h-BN [P6₃/mmc], C_N-Be_B complex, at the measured lattice, charge +1, spin 1/2, about Cs symmetry, nucleus: B with 3 N at 1.44 to 1.46 Å, 1.46 Å from the atom with the most spin, mean of 2 alike, the higher in isotropic coupling's size of 2 such by HSE06 (remark: in a test radical the isotropic part was over 25% off the all-electron value) -> a_iso(¹¹B) -12.8 MHz, b(¹¹B) (A∥ = a + 2b) 3.38 MHz